Mg6Ni3Fe2O12 (space group C2), start: HSE06
functional: spin-polarised G₀W₀@HSE06 (with r²SCAN+U's spin-orbit coupling added)
Eg (HSE06+G0W0+SOC): 4.20 eV
exchange splitting of the conduction band minimum from G0W0 on top of HSE06 including spin-orbit coupling: 1.98 eV
energy of the lowest unoccupied d state above the CBM (G0W0 on HSE06, with SOC): 0.00 eV